{"compound": "SrZnInCd2", "space_group": "C2", "method": "PET-OMat-S (machine-learned potential)", "frequency of the highest optical mode at Γ in the computed cell [cm^-1]": 173.8}
{"compound": "cubic yttrium scandium sulfide YSc3S4", "space_group": "Pm-3m", "method": "DFT (r2SCAN)", "V/N [Å³ per atom]": 18.7}
{"compound": "hexagonal lanthanum zinc silver germanide La2ZnAgGe2", "space_group": "P-6m2", "method": "MS-B86bl", "remark": "doubtful: it includes the strain energy of another functional's geometry", "ΔE_f [eV/atom]": -0.68}
{"compound": "antiperovskite InLa3O", "space_group": "Pm-3m", "method": "DFT-PBEsol", "density of states within about 0.2 eV of the Fermi energy [states/eV per atom]": 0.594, "shear modulus (VRH average) [GPa]": 40.40, "VRH Young's modulus [GPa]": 102.4, "elastic constant C11 [GPa]": 135.0, "elastic constant C12 [GPa]": 42.70, "elastic constant C44 [GPa]": 36.97}